| Formula | Symmetry | Case | experiment | Functional | Remark | Computed band gap [eV] |
|---|---|---|---|---|---|---|
| monoclinic ZnCd3Te4 | Pm | - | - | r2SCAN | - | 1.23 |
| CuO | P42/mmc | +1.5% biaxial strain in the (100) plane | - | HSE06 | - | 0.00 |
| trigonal Al3InP3As | P3m1 | - | - | HSE06 | - | 2.14 |
| Ta3Sn | Cmmm | - | Ta3Sn (A15, Pm-3n): band gap = 0 eV (a metal, no gap) | LDA | - | 0.00 |
| cubic ZnCoRuTa | F-43m | - | - | HISS | doubtful | 0.56 |
| orthorhombic Au2O3 (gold sesquioxide) | Fdd2 | - | - | HSE06 | - | 2.47 |
| orthorhombic TaY3O7 | Cmcm | - | - | HSE06 | - | 5.16 |
| trigonal BiAlCsH | P3m1 | - | - | PBEsol | - | 0.62 |
| tetragonal Ga2Fe2YC | P4/mmm | +3% isotropic strain within the (001) plane | - | PBEsol | - | 0.00 |
| rhombohedral MgSe (magnesium selenide) | R3m | - | MgSe (zinc blende, F-43m): band gap = 4.05 eV (300 K) | HSE12 | - | 3.96 |
| cubic Co4N (tetracobalt nitride) | Pm-3m | ε_biax = +2.4% in the (001) plane, all other strains zero | - | r2SCAN | - | 0.00 |
| trigonal Rh9WCr2 | P-3m1 | - | - | r2SCAN | - | 0.00 |
| Cs2Al2As2S | C2/m | at 8 GPa | - | r2SCAN | - | 1.79 |
| monoclinic Cd4Se3Te | Pm | - | - | revTPSS | - | 0.57 |
| orthorhombic Pb2HfGeO8 | Cmm2 | at the lattice parameters of HfSn2GeO8 | - | TPSSh | - | 1.98 |
| monoclinic Pt2TiS3Se3 | Cm | -2.25% isotropic strain within the (001) plane | - | rVV10 | - | 0.35 |
| orthorhombic SrBaO4 | Cmmm | - | - | r2SCAN | - | 3.07 |
| Sc4Zr2Bi2ON | I4/mmm | - | - | r2SCAN | - | 0.00 |
| rhombohedral PbNi5 | R32 | at the lattice parameters of Pd5Pb | - | PBEsol | - | 0.00 |
| tetragonal SnAlTi6 | P4/mmm | - | - | HSE06 | - | 0.00 |
| orthorhombic LiKTe | Pnma | - | - | r2SCAN | - | 3.19 |
| KTbS2 | R-3m | - | - | HSE06 | - | 3.06 |
| cubic ZnRuBa2O6 | Fm-3m | under uniaxial strain of +2% in the [111] direction | - | HSE06 | not the ground state; doubtful: the run may have ended in a false, metastable or unconverged electronic or spin state | 0.00 |
| tetragonal SnSc2MgN4 | I-42m | - | - | HSE12s | - | 3.39 |
| Bi4P2S3 | P-3m1 | on the lattice of Bi4As2S3 | - | r2SCAN+rVV10 | - | 0.82 |
| rhombohedral SiCl3 | R-3 | - | - | RS-DDH | - | 8.36 |
| rhombohedral GaScN2 | R3m | at the lattice parameters of ScAlN2 | - | PBEsol0 | - | 4.21 |
| orthorhombic AlInPAs | Pmm2 | +1.5% [001] uniaxial strain, lateral dimensions fixed | - | M05 | - | 2.33 |
| BaLa2Au | P4mm | - | - | PBEsol | - | 0.00 |
| tetragonal NbFr2OF5 | I4mm | - | - | DD-r2SCANH | - | 9.25 |
| Ba2Ag5BiSe5S | Cm | - | - | optB86b-vdW | - | 0.85 |
| rhombohedral ZnMg4Se5 | R-3m | - | - | HSE06 | - | 1.83 |